Simulation summary

At the r2SCAN+rVV10 level, a gain peak (mostly the C-O stretch of O bonded to C and two Mo; the lower in wavenumber of 2 such) in the infrared difference spectrum (after less before, reacting groups only, field normal to the surface, 20 cm-1 line width) of the step CoCp(CO)2 → Co(C5H5)(CO)* + CO* on pristine Mo(110) (1.1 nm² surface cell) (remark: such values missed their lab check in r2SCAN+rVV10; the product may have lower forms) shows a harmonic wavenumber of 1120 cm-1.